First-principles data

(10-1) YFeSi2 surface [P21/m], top layer Si, then Si and Fe / r2SCAN / work function φ 4.60 eV
Ge (germanium), Cl(i) migration, q = +1 / CCSD(T) embedded in RPA+ (remark: The program warned of gap_may_close; The program warned of embedding_orbital_count_uncertain and gap_may_close; not checked against measurements) / 3D migration barrier 1.81 eV
(101) chalcopyrite-type BeSiP2 surface, top layer half a layer of P, then Be / r2SCAN / computed surface gap 1.08 eV
(11-3) double perovskite Sr2NdBiO6 surface, top layer O (out of 3 O), then 2 O (out of 3 O) and O, from the bulk band edges / HSE06 (remark: 4f levels left out) / VBM depth below vacuum 6.72 eV
CuAlTeSe [I212121], (011) surface, ending in Cu over Se, from the bulk band edges / r2SCAN / electron affinity χ 3.89 eV
(110) Cu3Au-type HfRh3 surface, top layer half a layer of Rh, then HfRh / r2SCAN / surface energy σ 2.54 J/m^2
CaAl2Si2-type BaMg2As2, point defect Cr(Mg) / r2SCAN+rVV10 with HSE06 band edges / unpaired-electron count n_unp at a net charge of +2 2 / unpaired-electron count n_unp at a net charge of +1 3 / unpaired-electron count n_unp at a net charge of 0 4 / unpaired-electron count n_unp at a net charge of -1 5
C14H14N12O6Zn [P-1], point defect V(H), 2i Wyckoff site with reduced coordinates (0.1, 0.56, 0.29) / HSE06 / transition level ε(+/0) measured from the VBM 0.51 eV / transition level ε(+/0) measured down from the CBM 3.64 eV / transition level ε(0/-) measured from the VBM 3.17 eV / transition level ε(0/-) measured down from the CBM 0.97 eV
AlAs (aluminium arsenide), (Te(As) + Be(Al)) complex / r2SCAN / ΔE relative to the closest pair (lowest found, q = 0, d = 4.71 Å) 0.32 eV
SnS2 [R-3m] / r2SCAN+rVV10 / monolayer ionization energy 7.11 eV / monolayer electron affinity 5.16 eV / monolayer thickness t (top to bottom atomic plane) 2.93 Å / strain ε of the layer when freed from the bulk -0.2 % / interlayer distance in the bulk crystal 6.02 Å / shortest interatomic distance between layers 3.75 Å
(01-12) mu-Nb7Co6 surface, top layer NbCo2, then Nb / r2SCAN / out-of-plane displacement of outer cobalt atoms (positive away from the slab centre) -0.05 Å / out-of-plane displacement of outer niobium atoms (positive away from the slab centre) -0.22 Å
(100) NaMoSbO5 surface [P21/c], top layer O, then Na, from the bulk band edges / r2SCAN / VBM depth below vacuum 6.97 eV
LaMgZn [P-62m], (10-10) surface, ending in La over Zn / r2SCAN / work function φ 2.75 eV
(100) Sr2Ir3CuGa4 surface [P-4m2], top layer SrIrCuGa2, then SrIr2Ga2 and, on the other side, top layer SrIr2Ga2, then SrIrCuGa2 / r2SCAN / averaged surface energy E_surf 1.12 J/m^2 / isotropic part of the mean tensile surface stress 0.8 N/m
Ba3HfF10 [Cmcm], point defect V(Hf)⁰, hafnium-rich environment / r2SCAN / change in total magnetic moment 0.0 μ_B
Ba3In(BO3)3 [R-3], (10-11) surface, ending in half a plane of InO2 over 2 O, from the bulk band edges / HSE06 / VBM depth below vacuum 7.03 eV
rutile MoO2 [P42/mnm], O migration by the vacancy mechanism, path: the easiest / r2SCAN+U on a learned potential's paths / diffusion barrier 1.20 eV
(0001) CsFe3(SeO3)2F6 surface [P-3m1], top layer half a layer of Cs, then 3 O / r2SCAN+U / isotropic surface stress f (tensile positive) -0.2 N/m
NaLiCO3 (sodium lithium carbonate) [P1], (010) facet, top layer Na, then O, from the bulk band edges / HSE06 / VBM depth below vacuum 5.87 eV
Ag2SeO3 (silver(I) selenite) [P21/c], point defect F(O), Wyck. 4e, frac. coords [0.31, 0.22, 0.81] / r2SCAN with HSE06 band edges / full width at half maximum of the emission band at 300 K for hole capture at charge 0 0.61 eV
ordered Mg0.4Cd0.6Se [I-4m2], point defect Li(Cd), Wyckoff position 4e (0, 0, 0.2), at the chemical potential limit most favorable to the defect / r2SCAN+rVV10 with HSE06 band edges (remark: further charges may be stable) / energy of formation for net charge +1 with the electron chemical potential at the VBM 1.11 eV / energy of formation for net charge 0 with the electron chemical potential at the VBM 1.08 eV / energy of formation for net charge -1 with the electron chemical potential at the VBM 1.51 eV
(20-1) NiMn4O8 surface [C2/m], top layer half a layer of Ni, then 2 O, from the bulk band edges / r2SCAN+U / electron affinity χ 3.90 eV
YBO2Se [Cmc21], point defect Er(Y) / r2SCAN with HSE06 band edges / number of unpaired spins in the +1 charge state (4f electrons not counted) 1 / number of unpaired spins in the 0 charge state (4f electrons not counted) 0.00
GexSn1−xSe (x = 0.896) [Pnma], configurationally random alloy / r2SCAN+rVV10 / ΔH_mix 2.4 meV atom⁻¹ / mixing enthalpy interaction parameter 0.051 eV per shared site / density ρ 5.40 g/cm³ / excess volume over the linear Vegard interpolation between end members 0.2 %